First-principles data

- Ca2Y2Sb2O (I4/mmm): r2SCAN+rVV10 modulus of rigidity 41 GPa, modulus of elasticity in tension 103 GPa
- KCuP2S6 (P1): HSE06 hybrid DFT calculated bandgap 2.9 eV
- Gd2Ir11B7 (Pm): r2SCAN meta-GGA magnetization 0.00 T, absolute value of the spin polarization at E_F 0.0 %, energy advantage of parallel spin alignment over the best alternative arrangement -1 meV per magnetic atom
- NpB6 (Pm-3m): r2SCAN meta-GGA mass density 7.25 g/cc, E_compound − E_competing phases -31 meV atom⁻¹, E_coh 6.40 eV/atom, electronic DOS g(E_F) 0.25 per eV per atom
- LiFeS2 (I222): r2SCAN meta-GGA total magnetic moment per atom 0.0 μB/atom
- HeCs2SiF6 (P-3m1): r2SCAN0 calculated bandgap 9.9 eV
- Ca2VO4 (Pnma): r2SCAN+U calculated direct band gap 1.00 eV
- Be2(CO3)F2 (Pba2): DD-r2SCANH calculated bandgap 11.9 eV
- SrThO3 (Pnma): HSE06 hybrid DFT calculated bandgap 5.5 eV
- ZnPN (Cc): HSEsol total magnetic moment per atom 0.0 μB/atom
- EuPt4B (P6/mmm): r2SCAN meta-GGA heat of formation -0.8 eV/atom
- CsFeCrTe2 (I-4m2): r2SCAN+rVV10 volume per atom 30 A^3/atom
- Mn7Be4Si10 (I4/mmm): GGA-PBEsol mass density 5.29 g/cc, electronic DOS g(E_F) 0.19 per eV per atom
- FeB2O4 (C2), element: Fe: PBEsol+U+V (U and V by linear response) E_g (PBEsol+U+V) 5.16 eV
- La2FeAlO6 (R-3): r2SCAN meta-GGA total magnetic moment per atom 0.0 μB/atom
- Li2Sn (P6/mmm): r2SCAN meta-GGA mass density 3.93 g/cc, E_compound − E_competing phases 20 meV atom⁻¹, E_coh 2.53 eV/atom, electronic DOS g(E_F) 0.22 per eV per atom
- Rb2ZrF6 (P-3m1): r2SCAN meta-GGA bulk modulus B_0 28 GPa
- K3AsS3 (P213): r2SCAN+rVV10 total magnetic moment per atom 0.0 μB/atom
- RbCrF5 (P4/m): r2SCAN+U total magnetic moment per atom 0.0 μB/atom
- Mn3TiO2N2 (Pmn21): r2SCAN+rVV10 largest local moment 3.77 μB, magnetization 0.00 T, energy advantage of parallel spin alignment over the best alternative arrangement -230 meV per magnetic atom
- TlB3O6 (C2): r2SCAN+rVV10 calculated bandgap 2.3 eV
- RbSbAs (C2/m): r2SCAN, on the structure from r2SCAN+rVV10, of the electrons alone refractive index n (r2SCAN) 2.780, birefringence Δn (r2SCAN) 0.661
- LiEu4InN2 (P-6m2): r2SCAN meta-GGA volume per atom 25 A^3/atom
- V5B4S4 (C2/m): GGA-PBE volume per atom 12 A^3/atom